{"formula": "gamma-GaSe", "sg": "R3m", "case": "(0001) biaxial strain, ε = -2%", "xc": "optB88-vdW", "E_strain [meV/atom]": 6.460, "mean in-plane normal stress in the tension-positive convention [GPa]": -2.132}
{"formula": "CuSeO4", "sg": "Cmcm", "case": "-1.5% axial strain in the [100] direction", "xc": "SevenNet-0 (machine-learned potential)", "E_strain [meV/atom]": 0.895, "σ (uniaxial, tension positive) [GPa]": -1.522}
{"formula": "Zn2TiSnO6", "sg": "R3", "case": "+1.5% uniaxial strain along [0001]", "xc": "DFT-PBEsol", "E_strain [meV/atom]": 1.363, "σ (uniaxial, tension positive) [GPa]": 2.938}
{"formula": "NiO", "sg": "R-3m", "case": "(11-20) biaxial strain, ε = +1%", "xc": "rigid-ion Morse (force field)", "E_strain [meV/atom]": 2.173, "mean in-plane normal stress in the tension-positive convention [GPa]": 3.733}
{"formula": "ordered Rb0.5K0.5CuO2", "sg": "Amm2", "case": "(001) biaxial strain, ε = +0.8%", "xc": "MACE-MPA-0+D3(BJ) (machine-learned potential)", "remark": "doubtful: it relaxed to a cell whose proportions differ from the given one's by over 8%", "E_strain [meV/atom]": 0.666, "mean in-plane normal stress in the tension-positive convention [GPa]": 0.733}
{"formula": "ZnMg5O6", "sg": "C2/m", "case": "+2% biaxial (001) strain at constant perpendicular cell length", "xc": "DFT-PBE", "E_strain [meV/atom]": 8.114, "mean in-plane normal stress in the tension-positive convention [GPa]": 6.752}
{"formula": "ordered In0.5Ga0.5As", "sg": "P3m1", "case": "+1.5% biaxial (11-20) strain at constant perpendicular cell length", "xc": "DFT-PBEsol", "E_strain [meV/atom]": 4.802, "mean in-plane normal stress in the tension-positive convention [GPa]": 2.055}
{"formula": "ordered In0.75Ga0.25Te0.5Se0.5", "sg": "P3m1", "case": "(0001) biaxial strain, ε = +2.4%", "xc": "rev-vdW-DF2", "E_strain [meV/atom]": 7.149, "mean in-plane normal stress in the tension-positive convention [GPa]": 1.446}
{"formula": "paraelectric SbSI", "case": "+1.2% axial strain in the [010] direction", "xc": "DFT (LDA)", "E_strain [meV/atom]": 0.636, "σ (uniaxial, tension positive) [GPa]": 0.627}
{"formula": "SnNi4Lu", "sg": "F-43m", "case": "(001) biaxial strain, ε = +1%", "xc": "MACE-MPA-0 (machine-learned potential)", "E_strain [meV/atom]": 1.039, "mean in-plane normal stress in the tension-positive convention [GPa]": 1.156}
{"formula": "ordered In0.75Al0.25Sb", "sg": "R3m", "case": "(0001) biaxial strain, ε = +4.5%", "xc": "PET-OMat-S (machine-learned potential)", "E_strain [meV/atom]": 34.34, "mean in-plane normal stress in the tension-positive convention [GPa]": 3.255}
{"formula": "ordered Ga0.8Al0.2P", "sg": "Imm2", "case": "(001) biaxial strain, ε = -2.4%", "xc": "GFN1-xTB (tight binding)", "E_strain [meV/atom]": 9.062, "mean in-plane normal stress in the tension-positive convention [GPa]": -2.801}
{"formula": "CoMnTa6C8", "sg": "C2/m", "case": "(100) biaxial strain, ε = +2%", "xc": "MACE-MPA-0 (machine-learned potential)", "E_strain [meV/atom]": 10.71, "mean in-plane normal stress in the tension-positive convention [GPa]": 8.104}
{"formula": "ordered In0.4Ga0.6As", "sg": "Imm2", "case": "(001) biaxial strain, ε = -2.4%", "xc": "DFT-r2SCAN", "E_strain [meV/atom]": 9.717, "mean in-plane normal stress in the tension-positive convention [GPa]": -2.670}
{"formula": "ordered ZnSn0.5Si0.5O3", "sg": "R3", "case": "(0001) biaxial strain, ε = -1.2%", "xc": "DFT-PBE", "E_strain [meV/atom]": 3.838, "mean in-plane normal stress in the tension-positive convention [GPa]": -4.917}
{"formula": "VNbTa", "sg": "Imma", "case": "(001) biaxial strain, ε = -0.75%", "xc": "PET-OMat-S (machine-learned potential)", "E_strain [meV/atom]": 1.144, "mean in-plane normal stress in the tension-positive convention [GPa]": -1.463}
{"formula": "In2CdMg2SiO8", "sg": "Cm", "case": "+1.6% biaxial (001) strain at constant perpendicular cell length", "xc": "PET-OMAD-S (machine-learned potential)", "E_strain [meV/atom]": 6.157, "mean in-plane normal stress in the tension-positive convention [GPa]": 4.995}
{"formula": "Cs2TiF6", "sg": "P-3m1", "case": "+0.75% biaxial strain in the (0001) plane", "xc": "WC", "E_strain [meV/atom]": 0.422, "mean in-plane normal stress in the tension-positive convention [GPa]": 0.458}
{"formula": "AlScO3", "sg": "R3c", "case": "(0001) biaxial strain, ε = -1.6%", "xc": "PET-OMat-S (machine-learned potential)", "E_strain [meV/atom]": 7.351, "mean in-plane normal stress in the tension-positive convention [GPa]": -7.626}
{"formula": "ordered Sn0.5Ge0.5Sb2Te4", "sg": "Cm", "case": "(100) biaxial strain, ε = -1.5%", "xc": "PET-OMAD-S+D3(BJ) (machine-learned potential)", "E_strain [meV/atom]": 1.915, "mean in-plane normal stress in the tension-positive convention [GPa]": -0.709}
{"formula": "Si5Ge3", "sg": "P-43m", "case": "-0.75% uniaxial strain along [110]", "xc": "Tersoff (force field)", "E_strain [meV/atom]": 0.530, "σ (uniaxial, tension positive) [GPa]": -1.081}
{"formula": "Zn2CdS3", "sg": "Imm2", "case": "(100) biaxial strain, ε = +1%", "xc": "DFT-PBEsol", "E_strain [meV/atom]": 1.975, "mean in-plane normal stress in the tension-positive convention [GPa]": 1.326}
{"formula": "2H-Au", "case": "(11-20) biaxial strain, ε = -0.8%", "xc": "EAM (force field)", "E_strain [meV/atom]": 0.920, "mean in-plane normal stress in the tension-positive convention [GPa]": -1.007}
{"formula": "MoTiSi2", "sg": "Pmn21", "case": "+1.5% shear, axes [001] and [100]", "xc": "PET-MAD-S 1.6 (machine-learned potential)", "remark": "doubtful: it relaxed to a cell whose proportions differ from the given one's by over 8%", "E_strain [meV/atom]": 1.077, "tangential stress [GPa]": 1.615}